Calculated properties

| formula | space group | theory | result |
|---|---|---|---|
| Zn4CuBa | C2/m | r2SCAN | volume 20 Å³ per atom |
| AlPd2La2 | Immm | r2SCAN | permittivity at 633 nm (ε1) -7.3; permittivity at 633 nm (ε2) 18 |
| CuRu3Ca2Ge4 | P-4m2 | r2SCAN | states at the Fermi level 0.56 per eV per atom |
| ordered LaSb0.8As0.2 | I4/mmm | r2SCAN+rVV10 | mean Bader basin volume (La) 24.2 Å³; mean Bader basin volume (Sb) 44.2 Å³; mean Bader basin volume (As) 39.6 Å³ |